Simulation summary

[r2SCAN] Zr6CuN4 (Cmcm): lightness (L*) = 79, redness (a*) = -1, b* = 6, CIELAB chroma C* = 6
[r2SCAN] Ga5IrSc6 (Cmmm): lightness (L*) = 79, redness (a*) = 1, b* = 3, CIELAB chroma C* = 3